Crystal  System  Theory  Remark  Result
Cl atom transfer from adsorbed SiClI to the Si-terminated (112) surface of tetragonal MoSi₂, leaving SiI*  -  harmonic transition-state theory on optB88-vdW//rev-vdW-DF2  the same calculation in rev-vdW-DF2 missed its lab check on barriers  log10 of the forward rate constant in s⁻¹ (200 °C) 9.3; log10 of the forward rate constant in s⁻¹ (300 °C) 9.8; log10 of the forward rate constant in s⁻¹ (400 °C) 10.2
elementary step CH₃CHNHCH₃* + * → CH₃CNHCH₃* + H* on Ir(111)  -  harmonic transition-state theory on r²SCAN+rVV10//rev-vdW-DF2  the same calculation in rev-vdW-DF2 missed its lab check on barriers  log10 of the forward rate constant in s⁻¹ (200 °C) 10.0; log10 of the forward rate constant in s⁻¹ (300 °C) 10.5; log10 of the forward rate constant in s⁻¹ (400 °C) 10.9; log10 of the backward rate constant in s⁻¹ (300 °C, per site at unit coverages) 6.5
the reaction AlH(CH3)2* → Al(CH3)2* + H* on Al/Sc-terminated Al3Sc(111) precovered with 16.4 Al per nm²  1.16 nm² cell  harmonic transition-state theory on optB88-vdW//rev-vdW-DF2  the same calculation in rev-vdW-DF2 missed its lab check on clean surfaces' barriers; the surface itself rearranges; the layer rearranges into a lower form than its reference; an adsorbed state may be short-lived; the barrier may be too high, as the path starts above the reactants' lowest state; counts from the reactant's rearranged layer  log10 of the forward rate constant in s⁻¹ (200 °C) 8.5; log10 of the forward rate constant in s⁻¹ (300 °C) 9.4; log10 of the forward rate constant in s⁻¹ (400 °C) 10.0; log10 of the backward rate constant in s⁻¹ (300 °C, per site at unit coverages) 10.1
surface reaction Al(CH₃)₃Cl* → Al(CH₃)₃* + Cl* on the Al-terminated γ-TiAl(110) surface  -  harmonic transition-state theory on optB88-vdW//rev-vdW-DF2  the same calculation in rev-vdW-DF2 missed its lab check on barriers; only an estimate, as no saddle converged  log10 of the forward rate constant in s⁻¹ (200 °C) 8.6; log10 of the forward rate constant in s⁻¹ (300 °C) 9.4; log10 of the forward rate constant in s⁻¹ (400 °C) 9.9; log10 of the backward rate constant in s⁻¹ (300 °C, per site at unit coverages) 8.6
the reaction Mo(CH3)Cl4* + H* → MoCl4* + CH4* on Mo(321)  -  harmonic transition-state theory on r²SCAN+rVV10//rev-vdW-DF2  the same calculation in rev-vdW-DF2 missed its lab check on barriers; the barrier may be far too high, as the path may not begin at the reactant's lowest pose  log10 of the forward rate constant in s⁻¹ (200 °C, per site at unit coverages) -1.9; log10 of the forward rate constant in s⁻¹ (300 °C, per site at unit coverages) 0.6; log10 of the forward rate constant in s⁻¹ (400 °C, per site at unit coverages) 2.4; log10 of the backward rate constant in s⁻¹ (300 °C, per site at unit coverages) -3.5
elementary step CHCHCH* + * → CHCHC* + H* on Rh(211)  -  harmonic transition-state theory on optB88-vdW//rev-vdW-DF2  the same calculation in rev-vdW-DF2 missed its lab check on barriers  log10 of the forward rate constant in s⁻¹ (200 °C) 11.1; log10 of the forward rate constant in s⁻¹ (300 °C) 11.5; log10 of the forward rate constant in s⁻¹ (400 °C) 11.7; log10 of the backward rate constant in s⁻¹ (300 °C, per site at unit coverages) 6.3
CHNH₂* → CHNH* + H* on Si-terminated TiSi(210) (b < c < a)  -  harmonic transition-state theory on RPBE//rev-vdW-DF2  -  log10 of the forward rate constant in s⁻¹ (200 °C) 1.1; log10 of the forward rate constant in s⁻¹ (300 °C) 3.2; log10 of the forward rate constant in s⁻¹ (400 °C) 4.8; log10 of the backward rate constant in s⁻¹ (300 °C, per site at unit coverages) 5.6
the reaction CH3C(CH2)OH* → CH3C(CH)OH* + H* on Co/Si-terminated CoSi2(110)  -  harmonic transition-state theory on RPBE//rev-vdW-DF2  -  log10 of the forward rate constant in s⁻¹ (200 °C) 7.2; log10 of the forward rate constant in s⁻¹ (300 °C) 8.5; log10 of the forward rate constant in s⁻¹ (400 °C) 9.4; log10 of the backward rate constant in s⁻¹ (300 °C, per site at unit coverages) 7.1; log10 of the reaction probability per collision from the gas (300 °C) -7.5
cyclo[CH₂CHCHCHCHCHCHCH]* → cyclo[CCHCH₂CHCHCHCHCH]* + H* on Al-terminated θ-CuAl₂(001)  -  harmonic transition-state theory on RPBE//rev-vdW-DF2  the surface itself rearranges  log10 of the forward rate constant in s⁻¹ (200 °C) -3.4; log10 of the forward rate constant in s⁻¹ (300 °C) -0.6; log10 of the forward rate constant in s⁻¹ (400 °C) 1.4; log10 of the backward rate constant in s⁻¹ (300 °C, per site at unit coverages) 1.7
reaction SiH₃SiHSiH₃* → SiH₃SiH* + SiH₃* on Ru/Si-terminated CsCl-type RuSi(110)  -  harmonic transition-state theory on RPBE//rev-vdW-DF2  a bond is so stretched that an adsorbate may be little more than its pieces; the surface itself rearranges; only an estimate, as no saddle converged  log10 of the forward rate constant in s⁻¹ (200 °C) 4.2; log10 of the forward rate constant in s⁻¹ (300 °C) 5.7; log10 of the forward rate constant in s⁻¹ (400 °C) 6.7; log10 of the backward rate constant in s⁻¹ (300 °C, per site at unit coverages) 5.0
Ru(101̄5): cyclo[CH(CH₂CH₃)CH₂CH₂CH₂CH₂]* → cyclo[C(CH₂CH₃)CH₂CH₂CH₂CH₂]* + H*  -  harmonic transition-state theory on rev-vdW-DF2  this method missed its lab check on barriers  log10 of the forward rate constant in s⁻¹ (200 °C) 9.4; log10 of the forward rate constant in s⁻¹ (300 °C) 10.0; log10 of the forward rate constant in s⁻¹ (400 °C) 10.3; log10 of the backward rate constant in s⁻¹ (300 °C, per site at unit coverages) 5.9; log10 of the reaction probability per collision from the gas (300 °C) 0.0
reaction (EtCp)* → cyclo[C(CHCH3)CHCHCHCH]* + H* on Ni/Si-terminated NiSi(111)  -  harmonic transition-state theory on RPBE//rev-vdW-DF2  the barrier may be too low, as DFT didn't follow the whole path  log10 of the forward rate constant in s⁻¹ (200 °C) -0.4; log10 of the forward rate constant in s⁻¹ (300 °C) 2.0; log10 of the forward rate constant in s⁻¹ (400 °C) 3.7; log10 of the backward rate constant in s⁻¹ (300 °C, per site at unit coverages) 1.8